Computed values

CoNi₂Pd₂ in I4/mmm, #139
functional: MACE-MPA-0 (machine-learned potential)
volume: 12.9 Å³ per atom